DFT results

According to RPBE + defect scattering theory, interstitial tantalum (Ta_i) in Ta2Si [I4/mcm] (one host Si atom pushed out of its lattice position) (remark: not checked against measurements; less reliable, as a host atom has left its site; spin-orbit coupling would change it) has a Tr(Δρ0)/(3c) (c → 0) of 79.8 μΩ cm per at.%.

According to r2SCAN ΔSCF on r2SCAN+rVV10 geometries, a C atom (in a molecule with no bond to the surface; bonded to H, 2 C and Ru; one of 10 alike) of intact adsorbed RuCp2 on (101) surface of α-cristobalite SiO2 with a single-silanol density of 4.9 nm⁻² (adsorption density 0.61 nm⁻²) (remark: its lab check passed, but had no case like this) has a C 1s core ionization energy (relative to the vacuum level of the surface with no adsorbate, calibrated using one experimental peak) of 290.22 eV.

According to ωB97M-V//r2SCAN+rVV10, the etch reaction ZrF4(s) + 2 C2H6(g) → ZrF2(C2H5)2(g) + 2 HF(g) of crystalline ZrF4 [C2/c] (remark: only r2SCAN+rVV10 has a lab check's verdict) has an energy change of the overall reaction per etched atom of 7.55 eV.

At the a collision-limit estimate on CCSD(T)//PBE0-D3(BJ) level, the gas-phase reaction Zn(allyl)Cl → ZnCl + allyl (remark: not checked against measurements; the program warned about an electronic state) shows a log10(k∞,max/s⁻¹) at 200 °C of -11.2, a log10(k∞,max/s⁻¹) at 300 °C of -6.2 and a log10(k∞,max/s⁻¹) at 400 °C of -2.6.

According to PBEsol on HSE06 geometries, N on O's site next to a vacancy of Zn in InGaZnO4 [P2/m] (Ga and Zn ordered in rows, charge -2, spin 1/2, on the O site with 2 Ga and 2 Zn at a mean 2.03 Å, about Cs symmetry, nucleus: O with 2 Ga at 1.82 Å and 1 Zn at 2.15 Å, 3.09 Å from the atom with the most spin) has a ¹⁷O Fermi contact term of -2.64 MHz, a ¹⁷O dipolar hyperfine coupling T (A∥ = a_iso + 2T) of -1.98 MHz, a CQ(¹⁷O) of -5.23 MHz and a Voronoi atomic spin population ρ of 0.011 electrons.

At the r2SCAN+rVV10 level, Al_6 on fully CH3-terminated Si(111) (one CH3 on each top Si atom) (lowest-energy structure found, unreacted with the surface) (remark: this method missed its lab check; may include a change of the surface itself) shows a reaction energy for cluster(N) → cluster(N−1) + isolated adatom, all adsorbed of 2.98 eV.

At the B2GP-PLYP-D3(BJ)//ωB97X-D3(BJ) level, the gas-phase dissociation Ru(PhEt)(cod) → Ru(PhEt) + cod (PhEt: ethylbenzene, cod: 1,5-cyclooctadiene) (remark: not checked against measurements) shows a bond dissociation energy at 0 K of 4.25 eV.

According to PBEsol, C at the Σ11 (332)[1-10] symmetric tilt grain boundary in fcc Cu (0.83 solute atoms per nm²) (remark: the same calculation in r2SCAN missed its lab check) has a segregation energy at the most stable site, relative to the most stable site in bulk Cu (negative = bound) of -0.96 eV.

At the PBE0-D3(BJ)//ωB97X-D3(BJ) level, gaseous RhBr (name: rhodium monobromide) (remark: not checked against measurements; includes a large, rough spin-orbit shift) shows an IE_v of 8.69 eV and an adiabatic ionization energy (AIE) of 8.65 eV.

According to rev-vdW-DF2, the reaction Al(N(CH3)2)(CH3)* → Al(N(CH3)2)* + CH3* on W(110) (remark: this method puts whole depositions too far uphill) has an energy change of the surface reaction, each species adsorbed on its own of -0.16 eV.

According to PBE0-D3(BJ)//ωB97X-D3(BJ), the unimolecular decomposition of WCl2Br3(g) to WClBr3(g) and Cl(g) (remark: not checked against measurements) has a bond dissociation energy at 0 K of 2.72 eV.

At the B2GP-PLYP-D3(BJ)//ωB97X-D3(BJ) level, the gas-phase ion-pair formation e⁻ + isoprene → CH3C(CH2)CCH2⁺ + H⁻ + e⁻ (parent molecule: 2-methyl-1,3-butadiene) (remark: not checked against measurements) shows a thermochemical reaction threshold ΔE(0 K) of 10.92 eV.

At the CCSD(T)//ωB97X-D3(BJ) level, the gas-phase dissociative ionization e⁻ + FeH(CO)2 → Fe(CO)2 + H⁺ + 2 e⁻ (remark: not checked against measurements; a ground state's spin is unsure; spin-contaminated) shows a thermochemical reaction threshold ΔE(0 K) of 15.82 eV.

At the r2SCAN+rVV10 level, EtSH adsorbed on β-Si3N4(0001) with 6.0 F and 6.0 NH per nm² (non-dissociative adsorption, θ = 0.67 nm⁻²) shows a substrate deformation energy E_def,sub of 0.03 eV, an E(adsorbate in adsorbed geometry) − E(relaxed free adsorbate) of 0.00 eV, an interaction energy of the deformed adsorbate and surface of -0.50 eV and a non-local dispersion part of the adsorption energy of -0.22 eV.

At the ωB97M-V//ωB97X-D3(BJ) level, the gas-phase ion-pair formation e⁻ + SnFCl2 → SnCl2⁺ + F⁻ + e⁻ (remark: not checked against measurements) shows a thermochemical reaction threshold ΔE(0 K) of 9.48 eV.

At the PBEsol level, Ti on Sn's site in rutile SnO2 [P42/mnm] (neutral) shows a d(Ti–O) for the 4 closest O atoms of 1.98 Å, a Ti–O stretching force constant for the 4 nearest O neighbors of 3.0 eV/Å², a distance from Ti to each of its 5th through 6th closest O neighbors of 2.00 Å and a Ti–O stretching force constant for the 5th to 6th nearest O atoms of 1.8 eV/Å².

At the HSE06 on r2SCAN+rVV10 geometries level, a free-standing (100) film of 6 cation layers cut from antipolar orthorhombic (Pbca) Hf0.5Zr0.5O2 (indexed on a 10.0 × 5.2 × 5.1 Å cell, Hf and Zr in alternate planes, at -3% biaxial strain, bare) (remark: this method missed its lab check; it may have no barrier to the lower form; only metastable; the k-mesh can miss a band edge) shows an E_vac − E_VBM(bulk) averaged over both surfaces of 8.89 eV.

At the ωB97X-D3(BJ) level, gaseous CuCp(C2H4) (name: (cyclopentadienyl)(ethylene)copper) shows a shortest Cu–C bond length (central atom to ligand) of 2.017 Å, a longest center-to-ligand Cu–C distance of 2.215 Å and a C2H4-Cu-Cp angle of 180 degrees.

According to ωB97M(2) with measured sublimation enthalpies and rev-vdW-DF2's formation energy of the solid, the reaction NbF5(g) + 2 SiCl4(g) + 13/2 H2(g) → NbSi2(s) + 8 HCl(g) + 5 HF(g) (remark: the same calculation in ωB97M-V missed its lab check) has a change in enthalpy on reaction, ΔH, at 298 K of 8.25 eV.

At the HSE06-D3//r2SCAN+rVV10 level, a substrate-free MoS2 monolayer with sulfur vacancies on 1/16 of its top-face S sites and adsorbed CH4 (non-dissociative adsorption, θ = 0.72 nm⁻²) (remark: not checked against measurements) shows an adsorption energy, defined as E(adsorbate/surface) − E(surface) − E(free adsorbate) of -0.24 eV.

At the r2SCAN level, an O atom (bonded to 2 In and 1 Zn; to 2 In and 2 Zn without the defect; 2.60 Å from the defect) at interstitial H (charge -1; as a hydroxyl; nearest metals Zn at 2.3 Å, Zn at 2.4 Å, In at 2.5 Å, Zn at 2.8 Å and Zn at 3.1 Å) in amorphous 1:1:2 indium-gallium-zinc oxide (remark: such values missed their lab check; a learned potential made the glass; metals trap two of the electrons, and in HSE06 such forms are almost never as stable as charge +1; the sign means little, as η is near 1) shows a nuclear quadrupole coupling constant C_Q of ¹⁷O of 3.79 MHz and an electric-field-gradient (EFG) asymmetry η of 0.99.

At the r2SCAN+rVV10 level, H at the Ir(111)/bilayer graphene coincidence interface (1 solute per 0.83 nm², 13:16 surface-cell coincidence, twist 13.9°, graphene strain -0.5% and -0.5%) (remark: the same calculation in r2SCAN missed its lab check; an idealized interface, with no sites tried inside the graphene) shows a free-surface minus interface segregation energy per solute atom (Rice-Wang, negative = embrittling), with the solute on the Ir fracture surface of -0.18 eV and a change in work of separation per unit area (solute on the Ir fracture surface) of -0.03 J/m².

At the ωB97M-V without VV10//ωB97X-D3(BJ) level, gaseous Si(iPr)F2 (name: difluoro(isopropyl)silicon) (remark: not checked against measurements) shows an electronic contribution to the mean static polarizability of 9.90 Å^3.

According to ωB97X-D3(BJ), the gas-phase protolysis Al(CH3CH(CH3)O)(CH3)2 + HCOOH → Al(HCOO)(CH3)2 + CH3CH(CH3)OH has a length of the newly formed Al–O bond in the first product of 1.94 Å, a MBO(Al–O) for the new bond in the first product of 1.17, a Hirshfeld stockholder charge on the first product's aluminum atom of 0.56 e, a length of the new hydrogen–oxygen bond in the second reaction product of 0.96 Å and a H–O Mayer bond order in the second product (new bond) of 0.98.